Relaxed structures from a DFT study of a Si dangling bond (backed by two Si and one O) near the interface of HfSiO4 on Si(001)

They can include metastable forms and reference structures, such as a clean host or a free molecule. Learned potentials proposed many of the starting structures, and made any amorphous part.

A reaction's end (FH5Hf19O88Si123), relaxed in r2SCAN:
236
Lattice="10.8885 0 0 0 10.8885 0 -1.2979 0.0441 32.6726" pbc="T T T"
O 9.292 1.466 0.142
O 3.603 6.834 0.079
O 1.276 3.988 0.26
Si 4.843 5.796 0.427
Si 5.638 10.273 0.44
Si 0.275 5.27 0.517
Si 8.14 2.532 0.627
Si 7.455 8.684 0.625
Si 10.39 0.376 0.688
Si 2.559 7.95 0.718
Si 2.332 2.94 0.93
Si 6.508 1.27 1.757
Si 9.348 4.205 1.755
Si 6.474 6.897 1.785
Si 3.858 9.551 1.85
Si 9.217 9.603 1.882
Si 3.921 4.218 1.983
Si 1.057 1.411 2.094
Si 1.128 6.781 2.094
Si 7.904 5.514 3.099
Si 5.244 2.708 3.183
Si 10.576 8.215 3.245
Si 7.877 0.056 3.278
Si 10.595 2.867 3.315
Si 5.141 8.171 3.277
Si 2.496 10.891 3.258
Si 2.523 5.473 3.422
Si 6.6 4.111 4.528
Si 3.835 1.406 4.59
Si 9.241 1.444 4.621
Si 9.21 6.843 4.575
Si 1.104 9.547 4.601
Si 6.521 9.554 4.617
Si 1.101 4.125 4.703
Si 3.85 6.863 4.722
Si 10.632 0.055 5.937
Si 5.17 0.04 5.97
Si 2.466 2.728 5.994
Si 7.905 2.789 5.98
Si 5.239 5.45 5.959
Si 10.592 5.512 5.973
Si 2.445 8.219 6.014
Si 7.879 8.191 5.972
Si 6.538 1.409 7.315
Si 3.842 4.112 7.313
Si 1.071 6.852 7.337
Si 9.267 9.569 7.292
Si 1.095 1.377 7.352
Si 9.264 4.135 7.354
Si 6.55 6.82 7.36
Si 3.812 9.583 7.361
Si 2.45 0.035 8.732
Si 7.899 0.03 8.653
Si -0.265 2.757 8.701
Si 5.188 2.761 8.68
Si 2.458 5.478 8.653
Si 7.908 5.475 8.733
Si -0.278 8.219 8.679
Si 5.17 8.193 8.704
Si 3.842 1.415 10.046
Si 9.231 1.383 10.036
Si 1.124 4.126 10.037
Si 6.559 9.561 10.045
Si 6.525 4.105 10.076
Si 3.786 6.828 10.053
Si 9.27 6.865 10.059
Si 1.079 9.54 10.069
Si -0.305 0.015 11.386
Si 5.199 0.046 11.394
Si 7.862 2.71 11.428
Si 2.509 2.791 11.398
Si -0.239 5.499 11.382
Si 5.152 5.48 11.416
Si 2.433 8.175 11.44
Si 7.9 8.2 11.433
Si 1.117 1.386 12.638
Si 9.26 4.124 12.669
Si 3.843 9.565 12.726
Si 3.843 4.13 12.839
Si 1.081 6.814 12.835
Si 6.506 6.838 12.772
Si 9.244 9.567 12.811
Si 6.501 1.363 12.856
Si -0.218 2.761 13.934
Si 2.45 0.046 14.011
Si 7.862 5.405 14.048
Si 5.178 8.25 14.147
Si 2.477 5.479 14.213
Si -0.311 8.18 14.175
Si 7.86 10.87 14.219
Si 5.162 2.75 14.25
Si 9.33 1.455 15.3
Si 1.064 4.038 15.426
Si 9.096 6.825 15.437
Si 1.161 9.57 15.411
Si 3.675 1.382 15.514
Si 6.613 4.078 15.583
Si 3.865 6.875 15.555
Si 6.531 9.499 15.69
Si -0.121 0.199 16.616
Si -0.494 5.302 16.587
Si 5.631 5.878 16.718
Si 8.366 2.968 16.801
Si 2.742 8.525 16.828
Si 4.903 10.786 16.827
Si 2.021 2.447 16.898
Si 7.327 7.546 16.887
O 9.368 4.204 17.258
O 0.905 1.277 17.39
O 3.857 9.634 17.527
H 9.983 10.336 17.625
O 0.33 6.185 17.67
O 5.359 0.812 18.114
O 8.206 2.036 18.1
H 5.261 5.526 18.111
O 2.074 8.206 18.289
O 2.383 2.984 18.38
O 7.627 7.535 18.5
Hf 0.573 7.165 19.314
O 3.14 0.631 19.614
Si 4.772 0.988 19.606
O -0.325 0.441 19.837
O 9.899 8.556 19.769
Hf 3.186 9.405 19.899
Hf 8.826 1.711 19.96
Hf 1.503 2.082 19.975
O 9.803 5.875 19.999
O -0.126 3.249 20.14
O 4.145 7.721 20.095
O 5.078 2.438 20.223
O 4.314 5.035 20.239
O 7.494 0.375 20.299
O 1.93 6.242 20.324
O 1.257 9.205 20.342
O 8.312 3.628 20.445
Hf 8.232 7.277 20.363
Si -0.243 9.833 20.508
O 5.185 10.525 20.473
Si 9.704 4.378 20.714
Si 3.501 6.357 20.734
Si 4.224 3.608 20.995
O 2.685 3.154 21.093
O 7.58 8.973 21.268
Si 6.606 10.349 21.441
O 7.032 6.207 21.647
O 1.371 0.929 21.887
O 9.326 1.643 22.105
O 3.152 9.741 22.055
O -0.643 9.888 22.069
O 9.95 4.72 22.289
O 3.602 6.55 22.316
O 9.281 7.346 22.341
O 4.891 3.869 22.484
O 5.718 9.229 22.607
Si 2.649 0.276 22.717
O 6.902 0.555 22.651
O 3.82 1.333 22.902
Si 8.012 1.65 23.122
Si 9.647 6.021 23.217
Hf 7.326 7.981 23.187
Hf -0.194 0.374 23.317
Hf 6.545 5.016 23.316
Hf 4.115 8.171 23.326
O 7.348 3.102 23.357
O 5.72 6.944 23.893
O 8.235 5.885 24.047
O 2.058 7.98 24.014
O 1.844 10.889 24.112
Hf 4.531 2.681 24.174
O 0.026 6.168 24.183
O 8.893 0.961 24.347
O 7.825 9.108 24.655
Si 1.333 6.798 24.872
O -0.238 9.985 24.948
O 5.674 1.339 24.982
O 5.589 4.371 25.142
O 2.433 5.639 25.188
O 3.953 9.169 25.169
O 2.979 3.086 25.324
Hf 1.73 9.406 25.736
Hf 8.858 10.273 25.793
Si 2.509 4.372 26.195
O 0.969 7.645 26.205
Si 5.909 1.1 26.538
Si 4.518 9.268 26.69
O 7.427 0.626 26.875
O 9.814 1.117 26.926
O 1.059 4.27 26.928
O 5.026 10.75 27.015
O 5.649 8.18 27.085
Hf 5.687 4.431 27.181
O 5.697 2.496 27.296
O 1.132 10.524 27.279
O 3.581 4.595 27.423
O 8.962 9.122 27.403
O 3.154 9.106 27.531
O 7.583 4.84 27.668
Si 0.171 0.734 27.826
O 1.124 1.977 28.338
Hf 8.358 1.086 28.637
O 5.139 6.145 28.642
Si 5.766 7.647 28.641
O 9.483 3.228 28.68
Hf 0.561 4.055 28.766
Si 8.617 4.637 28.89
Si 8.443 8.866 28.903
O 3.592 0.822 29.001
O -0.929 5.607 29.041
O 7.351 7.659 29.025
O -0.648 0.344 29.21
O 7.807 10.252 29.437
Si 2.341 1.655 29.487
O 5.263 3.801 29.536
O 1.597 5.662 29.647
O 4.874 8.568 29.603
Hf 3.666 5.008 29.69
Hf 3.306 9.776 29.672
O 7.186 2.056 29.813
O 2.444 3.262 29.806
O -1.114 8.494 29.828
O 1.589 8.698 29.93
O 7.738 4.55 30.261
O 1.624 0.535 30.448
Si 6.567 3.405 30.414
Hf 0.181 6.989 30.385
H -0.364 2.823 30.538
Hf 0.168 10.06 30.709
H 0.2 3.085 30.958
O 3.955 5.367 31.586
O 3.849 10.268 31.568
O -0.905 6.05 31.737
H 6.585 8.323 31.93
O 6.162 3.238 31.964
O 0.383 8.421 32.066
O -0.978 10.831 32.057
F 1.802 2.266 32.384

A reaction's end (FH5Hf19O88Si123), relaxed in r2SCAN:
236
Lattice="10.8885 0 0 0 10.8885 0 -1.2979 0.0441 32.6726" pbc="T T T"
O 9.253 1.436 0.14
O 1.128 3.957 0.09
O 3.575 6.809 0.065
Si 4.811 5.767 0.425
Si 5.624 10.231 0.443
Si 0.213 5.268 0.457
Si 7.424 8.636 0.626
Si 10.35 0.342 0.692
Si 8.119 2.494 0.658
Si 2.204 2.879 0.722
Si 2.547 7.93 0.723
Si 9.306 4.206 1.738
Si 6.481 1.22 1.77
Si 6.429 6.868 1.796
Si 3.82 4.119 1.856
Si 3.835 9.533 1.854
Si 9.182 9.564 1.877
Si 1.015 1.414 2.064
Si 1.095 6.741 2.063
Si 5.174 2.679 3.131
Si 7.859 5.49 3.098
Si 10.548 8.178 3.227
Si 2.454 10.886 3.231
Si 7.856 0.019 3.284
Si 10.554 2.853 3.295
Si 5.111 8.151 3.282
Si 2.499 5.412 3.359
Si 6.537 4.08 4.496
Si 3.797 1.385 4.572
Si 9.21 1.426 4.609
Si 9.178 6.818 4.565
Si 1.069 9.527 4.573
Si 6.491 9.53 4.621
Si 1.069 4.105 4.678
Si 3.805 6.817 4.685
Si 10.604 0.036 5.921
Si 5.2 5.427 5.941
Si 5.135 0.024 5.957
Si 2.432 2.711 5.977
Si 7.857 2.768 5.955
Si 10.565 5.49 5.957
Si 2.411 8.19 5.981
Si 7.852 8.168 5.967
Si 1.066 1.358 7.338
Si 6.503 1.391 7.304
Si 3.807 4.093 7.3
Si 9.226 4.114 7.329
Si 1.04 6.836 7.321
Si 6.517 6.797 7.345
Si 3.778 9.556 7.337
Si 9.239 9.554 7.281
Si 7.871 0.016 8.641
Si 2.429 5.466 8.639
Si 2.423 0.014 8.714
Si -0.297 2.741 8.682
Si 5.158 2.748 8.669
Si 7.88 5.457 8.718
Si -0.304 8.205 8.668
Si 5.141 8.177 8.688
Si 3.813 1.398 10.033
Si 9.204 1.371 10.025
Si 1.093 4.112 10.021
Si 3.76 6.816 10.041
Si 9.242 6.851 10.046
Si 6.531 9.547 10.032
Si 6.499 4.092 10.065
Si 1.053 9.527 10.058
Si 5.175 0.036 11.383
Si 7.839 2.701 11.418
Si 2.483 2.78 11.384
Si -0.263 5.489 11.37
Si 5.13 5.472 11.406
Si 2.41 8.166 11.43
Si 7.877 8.19 11.421
Si -0.328 10.895 11.376
Si 1.093 1.38 12.631
Si 9.237 4.116 12.662
Si 3.821 9.557 12.719
Si 6.479 1.355 12.846
Si 3.82 4.122 12.826
Si 1.06 6.805 12.825
Si 6.485 6.831 12.765
Si 9.222 9.559 12.8
Si -0.238 2.759 13.929
Si 2.432 0.043 14.004
Si 7.845 5.402 14.043
Si 5.16 8.247 14.141
Si 5.145 2.748 14.24
Si 2.461 5.477 14.204
Si -0.329 8.176 14.166
Si 7.841 10.866 14.211
Si 9.31 1.452 15.295
Si 1.047 4.039 15.419
Si 9.08 6.825 15.433
Si 1.143 9.567 15.404
Si 3.66 1.382 15.505
Si 6.596 4.077 15.578
Si 3.849 6.874 15.551
Si 6.515 9.497 15.686
Si -0.137 0.198 16.608
Si -0.504 5.306 16.586
Si 5.617 5.879 16.717
Si 8.353 2.971 16.797
Si 2.731 8.531 16.824
Si 4.892 10.794 16.824
Si 2.007 2.448 16.887
Si 7.316 7.548 16.89
O 9.355 4.208 17.253
O 0.893 1.278 17.373
O 3.843 9.645 17.526
H 9.973 10.341 17.627
O 0.318 6.186 17.674
O 5.354 0.822 18.11
O 8.201 2.046 18.103
H 5.243 5.524 18.107
O 2.066 8.215 18.287
O 2.372 2.986 18.369
O 7.625 7.544 18.503
Hf 0.577 7.171 19.315
O 3.147 0.649 19.62
Si 4.78 1.005 19.607
O -0.315 0.458 19.84
O 9.909 8.571 19.774
Hf 3.19 9.422 19.893
Hf 8.836 1.729 19.958
Hf 1.513 2.103 19.982
O 9.806 5.892 20.009
O -0.119 3.268 20.147
O 4.151 7.738 20.085
O 5.088 2.453 20.227
O 4.33 5.052 20.248
O 7.508 0.394 20.304
O 1.941 6.257 20.326
O 1.267 9.221 20.348
Hf 8.238 7.299 20.367
O 8.318 3.644 20.451
Si -0.233 9.85 20.512
O 5.199 10.544 20.473
Si 9.708 4.395 20.722
Si 3.513 6.376 20.734
Si 4.24 3.626 21.006
O 2.699 3.175 21.093
O 7.597 8.996 21.276
Si 6.619 10.371 21.444
O 7.043 6.232 21.656
O 1.388 0.955 21.889
O 9.334 1.669 22.108
O 3.17 9.765 22.053
O -0.629 9.912 22.074
O 9.954 4.737 22.297
O 3.623 6.578 22.314
O 9.293 7.368 22.349
O 4.904 3.888 22.496
O 5.737 9.254 22.61
Si 2.668 0.3 22.716
O 6.915 0.578 22.657
O 3.841 1.355 22.916
Si 8.022 1.677 23.124
Si 9.66 6.042 23.223
Hf 7.348 8.014 23.201
Hf -0.18 0.403 23.318
Hf 6.552 5.05 23.324
Hf 4.131 8.199 23.325
O 7.335 3.117 23.37
O 5.738 6.973 23.903
O 2.084 8.001 24.021
O 8.249 5.908 24.057
O 1.856 10.908 24.105
Hf 4.585 2.683 24.192
O 0.045 6.191 24.182
O 8.909 1.006 24.355
O 7.846 9.151 24.665
Si 1.347 6.824 24.879
O 5.687 1.312 25.02
O -0.229 10.028 24.957
O 5.629 4.392 25.165
O 2.447 5.668 25.202
O 3.982 9.223 25.161
O 3.024 3.117 25.32
Hf 1.753 9.437 25.728
Hf 8.871 10.331 25.8
Si 2.537 4.393 26.197
O 0.97 7.681 26.201
Si 5.919 1.106 26.584
Si 4.54 9.275 26.687
O 7.458 0.696 26.92
O 1.078 4.273 26.92
O -1.037 1.183 26.958
O 5.665 8.168 27.055
O 5.075 10.735 27.085
Hf 5.717 4.432 27.202
O 1.214 10.628 27.224
O 5.63 2.504 27.309
O 3.599 4.622 27.433
O 8.986 9.182 27.408
O 3.168 9.102 27.515
Si 0.229 0.782 27.83
O 7.631 4.72 27.751
O 1.15 2.015 28.413
O 5.2 6.148 28.635
Si 5.808 7.657 28.614
Hf 8.426 1.103 28.675
Hf 0.614 4.098 28.769
O 9.58 3.214 28.889
Si 8.479 8.9 28.908
Si 8.663 4.608 28.992
O 7.391 7.686 28.997
O 3.559 0.853 29.068
O -0.913 5.621 29.061
O -0.58 0.306 29.19
O 7.845 10.278 29.467
Si 2.346 1.715 29.606
O 5.255 3.819 29.562
O 1.628 5.739 29.626
O 4.909 8.571 29.573
Hf 3.677 5.068 29.687
Hf 3.348 9.784 29.661
O 7.187 2.081 29.784
O 2.403 3.349 29.848
O -1.083 8.519 29.824
O 1.611 8.775 29.918
O 7.743 4.557 30.346
Si 6.571 3.412 30.409
Hf 0.183 7.03 30.395
O 1.598 0.664 30.607
Hf 0.208 10.111 30.746
O 3.984 5.398 31.581
O 3.843 10.197 31.568
O -0.964 6.129 31.721
F 3.763 2.229 31.866
H 4.641 2.619 31.87
H 6.554 8.272 31.932
O 6.099 3.162 31.953
O 0.407 8.438 32.061
O -1.035 10.801 32.05
H 1.472 2.201 32.253

A reaction's end (FH5Hf19O88Si123), relaxed in r2SCAN:
236
Lattice="10.8885 0 0 0 10.8885 0 -1.2979 0.0441 32.6726" pbc="T T T"
O 9.27 1.446 0.143
O 1.185 3.95 0.146
O 3.595 6.824 0.072
Si 4.826 5.779 0.426
Si 5.631 10.233 0.439
Si 0.237 5.259 0.473
Si 8.139 2.526 0.644
Si 7.443 8.648 0.624
Si 10.37 0.359 0.686
Si 2.55 7.935 0.718
Si 2.237 2.924 0.853
Si 6.495 1.245 1.745
Si 9.338 4.199 1.767
Si 6.455 6.873 1.792
Si 3.862 4.174 1.924
Si 3.844 9.535 1.851
Si 9.201 9.579 1.875
Si 1.024 1.405 2.093
Si 1.109 6.75 2.07
Si 5.206 2.687 3.149
Si 7.885 5.498 3.105
Si 10.563 8.189 3.231
Si 2.477 10.885 3.246
Si 7.865 0.039 3.271
Si 10.579 2.861 3.324
Si 5.127 8.157 3.278
Si 2.506 5.445 3.397
Si 6.565 4.09 4.509
Si 3.818 1.394 4.581
Si 9.221 1.43 4.616
Si 9.194 6.83 4.572
Si 1.086 9.531 4.584
Si 6.508 9.542 4.614
Si 1.09 4.114 4.704
Si 3.828 6.84 4.706
Si 10.617 0.041 5.928
Si 5.219 5.435 5.95
Si 5.154 0.03 5.962
Si 2.454 2.717 5.991
Si 7.877 2.775 5.968
Si 10.578 5.501 5.97
Si 2.427 8.203 5.999
Si 7.866 8.18 5.969
Si 1.08 1.365 7.345
Si 6.519 1.398 7.311
Si 3.827 4.101 7.311
Si 9.243 4.122 7.342
Si 1.056 6.844 7.332
Si 3.795 9.569 7.349
Si 9.253 9.56 7.289
Si 6.534 6.808 7.351
Si 7.885 0.022 8.649
Si 2.444 5.471 8.648
Si 2.436 0.023 8.724
Si -0.282 2.747 8.692
Si 5.174 2.753 8.678
Si 7.893 5.465 8.726
Si -0.291 8.211 8.676
Si 5.155 8.184 8.696
Si 3.826 1.405 10.041
Si 9.217 1.376 10.032
Si 1.107 4.118 10.03
Si 3.773 6.822 10.048
Si 6.544 9.553 10.04
Si 6.512 4.098 10.073
Si 9.255 6.857 10.054
Si 1.066 9.533 10.065
Si 5.186 0.04 11.39
Si 7.851 2.705 11.425
Si 2.495 2.785 11.393
Si -0.251 5.493 11.377
Si 5.141 5.475 11.413
Si 2.421 8.17 11.437
Si 7.888 8.194 11.428
Si -0.317 10.899 11.383
Si 1.104 1.383 12.636
Si 9.248 4.12 12.668
Si 3.831 9.561 12.725
Si 3.83 4.126 12.834
Si 1.069 6.809 12.831
Si 6.494 6.835 12.771
Si 9.232 9.562 12.807
Si 6.489 1.359 12.852
Si -0.229 2.76 13.934
Si 2.44 0.045 14.01
Si 7.853 5.404 14.048
Si 5.168 8.249 14.147
Si 5.152 2.749 14.247
Si 2.468 5.479 14.211
Si -0.321 8.178 14.172
Si 7.849 10.868 14.216
Si 9.318 1.454 15.299
Si 1.054 4.04 15.425
Si 9.086 6.826 15.438
Si 1.151 9.569 15.409
Si 3.666 1.383 15.512
Si 6.603 4.078 15.582
Si 3.856 6.875 15.556
Si 6.521 9.499 15.69
Si -0.131 0.199 16.613
Si -0.5 5.305 16.589
Si 5.623 5.879 16.72
Si 8.358 2.97 16.8
Si 2.735 8.529 16.829
Si 4.895 10.792 16.828
Si 2.011 2.449 16.895
Si 7.32 7.548 16.892
O 9.361 4.206 17.257
O 0.897 1.278 17.382
O 3.848 9.641 17.53
H 9.977 10.339 17.628
O 0.322 6.187 17.675
O 5.352 0.821 18.113
O 8.201 2.041 18.101
H 5.251 5.525 18.111
O 2.069 8.212 18.291
O 2.373 2.987 18.377
O 7.623 7.543 18.505
Hf 0.571 7.171 19.317
O 3.139 0.644 19.62
Si 4.772 1 19.608
O -0.323 0.454 19.841
O 9.901 8.568 19.774
Hf 3.184 9.418 19.898
Hf 8.827 1.723 19.96
Hf 1.505 2.097 19.982
O 9.8 5.888 20.006
O -0.127 3.263 20.146
O 4.143 7.734 20.1
O 5.079 2.449 20.228
O 4.317 5.047 20.244
O 7.496 0.388 20.302
O 1.93 6.252 20.328
O 1.258 9.217 20.347
O 8.31 3.639 20.445
Hf 8.232 7.293 20.369
Si -0.241 9.846 20.513
O 5.188 10.537 20.474
Si 9.7 4.39 20.718
Si 3.502 6.368 20.738
Si 4.229 3.621 21.002
O 2.69 3.168 21.096
O 7.588 8.991 21.277
Si 6.609 10.364 21.444
O 7.035 6.226 21.654
O 1.375 0.948 21.893
O 9.323 1.661 22.108
O 3.156 9.759 22.057
O -0.639 9.906 22.075
O 9.943 4.731 22.294
O 3.607 6.56 22.32
O 9.285 7.362 22.35
O 4.896 3.884 22.491
O 5.724 9.245 22.608
Si 2.654 0.293 22.722
O 6.902 0.572 22.654
O 3.829 1.345 22.918
Si 8.01 1.669 23.124
Si 9.65 6.034 23.222
Hf 7.335 8.006 23.2
Hf -0.194 0.395 23.321
Hf 6.545 5.042 23.323
Hf 4.117 8.188 23.321
O 7.332 3.115 23.363
O 5.726 6.965 23.899
O 2.06 7.995 24.011
O 8.239 5.902 24.056
O 1.842 10.902 24.113
Hf 4.57 2.683 24.183
O 0.036 6.173 24.182
O 8.894 0.994 24.355
O 7.826 9.143 24.666
Si 1.34 6.811 24.871
O 5.696 1.331 25.004
O -0.245 10.016 24.957
O 5.615 4.386 25.161
O 2.449 5.662 25.191
O 3.957 9.192 25.159
O 3.01 3.107 25.316
Hf 1.729 9.422 25.731
Hf 8.854 10.318 25.805
Si 2.534 4.388 26.189
O 0.965 7.66 26.2
Si 5.912 1.105 26.567
Si 4.523 9.266 26.68
O 7.44 0.678 26.919
O 1.073 4.276 26.909
O -1.067 1.162 26.951
O 5.06 10.73 27.034
O 5.643 8.161 27.063
Hf 5.717 4.428 27.198
O 5.639 2.498 27.309
O 1.142 10.55 27.265
O 3.594 4.607 27.429
O 8.963 9.165 27.411
O 3.153 9.111 27.514
O 7.638 4.734 27.7
Si 0.184 0.753 27.833
O 1.142 1.99 28.348
O 5.179 6.139 28.637
Si 5.777 7.652 28.624
Hf 8.386 1.107 28.682
Hf 0.611 4.077 28.752
O 9.573 3.22 28.854
Si 8.663 4.622 28.946
Si 8.45 8.892 28.91
O 3.599 0.83 28.99
O -0.902 5.625 29.024
O 7.36 7.683 29.009
O -0.624 0.335 29.212
Si 2.356 1.665 29.498
O 7.82 10.272 29.467
O 5.275 3.817 29.561
O 1.623 5.689 29.637
O 4.869 8.563 29.579
Hf 3.683 5.028 29.687
Hf 3.301 9.777 29.652
O 7.196 2.095 29.827
O 2.422 3.284 29.813
O -1.108 8.507 29.828
O 1.587 8.699 29.915
O 7.75 4.596 30.293
O 1.649 0.519 30.435
Si 6.586 3.443 30.44
Hf 0.186 7.002 30.374
Hf 0.178 10.066 30.718
H 4.151 1.619 31.362
H 3.956 2.28 31.638
O 3.96 5.366 31.587
O 3.851 10.222 31.561
O -0.932 6.083 31.718
H 6.569 8.285 31.928
O 6.206 3.295 31.994
O 0.391 8.423 32.062
O -0.984 10.826 32.06
F 1.654 2.209 32.312

A reaction's end (FH5Hf19O88Si123), relaxed in r2SCAN:
236
Lattice="10.8885 0 0 0 10.8885 0 -1.2979 0.0441 32.6726" pbc="T T T"
O 9.28 1.412 0.141
O 1.202 3.948 0.093
O 3.675 6.8 0.165
Si 0.246 5.236 0.463
Si 4.879 5.724 0.457
Si 8.145 2.496 0.634
Si 5.752 10.263 0.639
Si 10.376 0.338 0.732
Si 2.256 2.855 0.734
Si 2.593 7.902 0.707
Si 7.48 8.61 0.706
Si 9.355 4.17 1.758
Si 6.489 6.823 1.835
Si 6.574 1.256 1.871
Si 3.872 4.089 1.883
Si 3.862 9.517 1.868
Si 9.233 9.56 1.936
Si 1.055 1.409 2.088
Si 1.133 6.729 2.056
Si 7.927 5.465 3.131
Si 5.22 2.679 3.193
Si 10.604 2.845 3.326
Si 5.15 8.129 3.296
Si 10.607 8.162 3.254
Si 2.497 10.877 3.252
Si 7.926 0.017 3.355
Si 2.538 5.403 3.364
Si 6.593 4.077 4.537
Si 3.837 1.369 4.605
Si 9.232 6.806 4.591
Si 1.121 9.516 4.601
Si 6.529 9.514 4.643
Si 9.278 1.421 4.66
Si 1.118 4.101 4.7
Si 3.848 6.8 4.702
Si -0.227 0.023 5.959
Si 5.178 0.009 5.984
Si 2.476 2.704 6.001
Si 7.908 2.759 5.99
Si 5.246 5.422 5.968
Si 10.615 5.481 5.985
Si 2.462 8.177 6.004
Si 7.897 8.156 5.987
Si 6.547 1.38 7.327
Si 3.853 4.085 7.321
Si 1.087 6.828 7.345
Si 9.282 9.543 7.303
Si 1.117 1.352 7.368
Si 9.274 4.109 7.359
Si 6.562 6.792 7.37
Si 3.823 9.543 7.363
Si -0.253 2.733 8.709
Si 5.202 2.739 8.688
Si 2.474 5.455 8.662
Si 7.925 5.452 8.741
Si -0.261 8.196 8.687
Si 5.188 8.169 8.714
Si 2.471 10.894 8.738
Si 7.914 10.894 8.662
Si 9.244 1.363 10.044
Si 1.137 4.104 10.046
Si 3.86 1.391 10.053
Si 6.54 4.086 10.082
Si 3.801 6.808 10.06
Si 9.286 6.846 10.065
Si 1.093 9.521 10.075
Si 6.574 9.541 10.057
Si 5.215 0.03 11.405
Si 7.878 2.695 11.432
Si 2.526 2.767 11.405
Si -0.221 5.485 11.39
Si 5.17 5.465 11.421
Si 2.449 8.16 11.444
Si 7.924 8.186 11.441
Si -0.289 10.888 11.392
Si 1.133 1.364 12.649
Si 9.275 4.111 12.673
Si 3.853 9.552 12.733
Si 3.86 4.115 12.841
Si 1.098 6.805 12.843
Si 6.524 6.829 12.773
Si 9.268 9.555 12.821
Si 6.517 1.353 12.861
Si -0.195 2.756 13.933
Si 2.458 0.02 14.033
Si 7.879 5.398 14.048
Si 5.2 8.248 14.145
Si 2.499 5.473 14.214
Si -0.285 8.175 14.193
Si 7.883 10.868 14.22
Si 5.178 2.74 14.256
Si 9.356 1.453 15.297
Si 1.079 4.043 15.425
Si 9.107 6.825 15.435
Si 3.678 1.378 15.513
Si 3.896 6.868 15.549
Si 1.184 9.548 15.466
Si 6.629 4.076 15.582
Si 6.544 9.509 15.686
Si -0.105 0.205 16.633
Si -0.473 5.315 16.586
Si 5.654 5.876 16.723
Si 8.391 2.98 16.782
Si 4.916 10.801 16.829
Si 2.032 2.458 16.899
Si 7.338 7.56 16.874
Si 2.8 8.497 16.867
O 9.395 4.21 17.259
O 0.916 1.292 17.405
O 3.898 9.635 17.56
H 9.986 10.356 17.642
O 0.359 6.217 17.654
O 5.348 0.868 18.095
O 8.214 2.038 18.071
H 5.276 5.545 18.122
O 2.396 3.009 18.376
O 2.24 8.103 18.361
O 7.626 7.579 18.487
Hf 0.59 7.19 19.307
O 3.131 0.663 19.623
Si 4.762 1.029 19.589
O -0.334 0.478 19.838
O 9.934 8.581 19.75
Hf 8.819 1.743 19.933
Hf 3.218 9.435 19.921
Hf 1.5 2.112 19.967
O 9.808 5.902 19.956
O -0.138 3.272 20.11
O 5.068 2.475 20.216
O 7.48 0.414 20.255
O 4.254 5.091 20.308
Hf 8.252 7.309 20.342
O 1.274 9.274 20.277
O 8.301 3.657 20.398
O 1.835 6.241 20.427
O 5.185 10.543 20.42
O 4.049 7.764 20.549
Si -0.233 9.869 20.496
Si 9.692 4.407 20.67
Si 3.37 6.305 20.943
Si 4.219 3.63 21.017
O 2.679 3.174 21.095
O 7.675 9.034 21.232
Si 6.623 10.365 21.393
O 7.076 6.229 21.604
O 1.336 1.014 21.908
O 9.293 1.669 22.098
O 3.119 9.841 22.051
O -0.6 9.921 22.07
O 9.923 4.734 22.246
O 9.31 7.385 22.31
O 4.912 3.884 22.489
O 3.421 6.373 22.535
O 5.772 9.231 22.468
O 6.879 0.585 22.608
Si 2.62 0.36 22.734
O 3.789 1.404 22.95
Si 7.965 1.685 23.11
Hf 4.126 8.182 23.136
Si 9.669 6.047 23.168
Hf 7.364 8.04 23.157
Hf -0.253 0.458 23.297
O 7.322 3.138 23.345
Hf 6.559 5.069 23.305
O 5.745 6.969 23.766
O 8.27 5.929 24.024
O 0.113 6.184 24.044
O 1.784 0.05 24.113
O 2.128 8.074 24.126
Hf 4.567 2.737 24.209
O 8.839 1.028 24.353
O 7.814 9.175 24.647
O 4.349 9.264 24.81
Si 1.321 6.841 24.87
O 5.695 1.356 24.992
O -0.332 10.11 24.989
O 5.61 4.426 25.16
O 2.976 3.155 25.297
O 2.394 5.72 25.301
Hf 1.513 9.467 25.644
Hf 8.752 10.377 25.847
O 0.737 7.712 26.11
Si 2.473 4.39 26.218
Si 4.631 9.239 26.364
Si 5.86 1.129 26.564
O 7.418 0.803 26.933
O 1.009 4.206 26.908
O 5.604 8.088 26.946
O -1.005 1.074 27.004
O 3.128 9.052 27.01
O 5.098 10.66 26.965
Hf 5.631 4.44 27.221
O 5.476 2.503 27.282
O 3.53 4.621 27.446
O 8.794 9.224 27.462
O 1.2 10.464 27.476
O 7.551 4.703 27.733
Si 0.207 0.728 27.977
O 1.092 1.964 28.54
O 5.067 6.191 28.639
Si 5.59 7.724 28.555
Hf 8.364 1.143 28.72
O 3.452 0.807 28.776
Hf 0.563 4.013 28.761
O 9.487 3.177 28.883
Hf 2.896 9.771 28.949
Si 8.577 4.579 28.976
O -1.001 5.589 29.018
Si 8.294 8.957 28.98
O 7.126 7.823 29.078
O -0.681 0.306 29.304
O 4.517 8.674 29.301
O 5.201 3.86 29.544
O 7.725 10.357 29.539
O 1.533 5.713 29.612
Hf 3.591 5.074 29.704
O 1.367 8.635 29.658
Si 2.522 1.693 29.753
O 7.089 2.114 29.774
O 2.341 3.386 29.764
O 9.603 8.5 29.888
O 7.674 4.57 30.331
Hf 0.048 6.971 30.292
O 1.702 0.353 30.435
Si 6.481 3.436 30.442
Hf 0.152 10.009 30.75
F 3.556 1.891 31.05
H 4.032 0.478 31.416
O 3.973 5.368 31.595
O -1.002 6.086 31.722
O 4.162 10.437 31.695
O 6.123 3.202 31.996
O 0.504 8.347 31.992
H 6.561 8.322 31.977
O -0.966 10.745 32.138
H 1.533 2.156 32.266
